Computed values

| formula | symmetry | system | functional | remark | result |
|---|---|---|---|---|---|
| orthorhombic CuSbTe | Pnma | (100) slab | r2SCAN | - | ionization potential 4.27 eV |
| TlHoW2O8 | C2/c | - | r2SCAN | - | volume 13.2 Å³/atom |
| Na7InCl8 | P4/mmm | - | r²SCAN+rVV10 | - | volume 23.2 Å³/atom |
| Cs3Al12O4N10 | P-42m | - | r²SCAN+rVV10 | - | formation energy -1.82 eV/atom |
| Be6BCl3F12 | R-3m | - | r2SCAN | - | magnetic moment 0.00 μB/atom |
| trigonal TaSc2C2N | P-3m1 | - | r2SCAN | - | bulk modulus 233 GPa |
| triclinic V5CuBiAg5Cs12Te24 | P1 | - | r²SCAN+rVV10 | - | shear modulus 5 GPa; Young's modulus 13 GPa |
| orthorhombic Ni11Zr36YN12 | Pmm2 | - | r2SCAN | - | volume 16.4 Å³/atom |
| Mg14CdZnO16 | P4/mmm | - | r2SCAN | - | formation energy -2.75 eV/atom |
| orthorhombic Nb2SrSe4 | Pbcn | - | HSE06 | - | theoretical least direct gap 1.14 eV; theoretical band gap with spin-orbit coupling 1.05 eV |
| monoclinic Bi15NdSbOSe10 | Pm | - | r²SCAN+rVV10 | - | volume 30.5 Å³/atom |
| rhombohedral In2SeS2 | R3m | Cl atom occupying a S lattice site | the study of a defect (r²SCAN+rVV10, against HSE06's band edges) | - | defect's formation energy in mid-gap, under the growth that favours it -0.06 eV |
| tetragonal ThGeO4 | I41/a | - | HSE06 | - | electronic permittivity 3.91; lowest optical vibration at Γ 114 cm⁻¹; highest vibration at Γ, with the longitudinal shift 813 cm⁻¹ |
| orthorhombic Ta4SiTe4 | Pbam | - | r2SCAN | - | formation energy -0.60 eV/atom |
| Pb2CoTaO6 | Fm-3m | - | r2SCAN | - | magnetic moment 0.00 μB/atom |
| orthorhombic V2BaO6 | C222 | (001) slab | RPBE | relaxed again to a volume 9% larger than its try's | adsorption energy of H by RPBE 0.31 eV |